| crystal | functional | remark | minimum energy thermochemically required for the reaction at 0 K [eV] |
|---|---|---|---|
| gas-phase dissociative ionization e⁻ + BMe2(O2CH) → BMe2⁺ + O2CH + 2 e⁻ | ωB97M-V//ωB97X-D3(BJ) | not checked against measurements | 11.66 |
| dissociative (e,2e) reaction of gas-phase CoH(CO)2 leading to neutral Co(CO)2 and the H⁺ ion | ωB97M-V//ωB97X-D3(BJ) | not checked against measurements; the double hybrid and the other functionals disagree | 15.70 |
| gas-phase ion-pair formation e⁻ + SnH2Et → SnH2⁻ + C2H5⁺ + e⁻ | B2GP-PLYP-D3(BJ)//ωB97X-D3(BJ) | not checked against measurements | 8.50 |
| gas-phase dissociative electron attachment e⁻ + SnH(OMe)2 → SnH(OMe)⁻ + OCH3 | B2GP-PLYP-D3(BJ)//ωB97X-D3(BJ) | not checked against measurements | 0.91 |
| the gas-phase dissociative ionization e⁻ + CHF2Br → CHFBr⁺ + F + 2 e⁻ | B2GP-PLYP-D3(BJ)//ωB97X-D3(BJ) | this method's mean absolute error is over its lab check's limit | 13.22 |
| gas-phase dissociative ionization e⁻ + V(OMe) → V + OCH3⁺ (rearranged) + 2 e⁻ | B2GP-PLYP-D3(BJ)//ωB97X-D3(BJ) | not checked against measurements; a ground state's spin is unsure | 10.92 |
| the gas-phase dissociative electron attachment e⁻ + SbCl2(OEt) → SbCl(OEt) + Cl⁻ | CCSD(T)//ωB97X-D3(BJ) | not checked against measurements | 0.05 |
| gas-phase dissociative ionization e⁻ + YCl2(OMe) → YCl2 + OCH3⁺ (rearranged) + 2 e⁻ | CCSD(T)//ωB97X-D3(BJ) | not checked against measurements | 12.30 |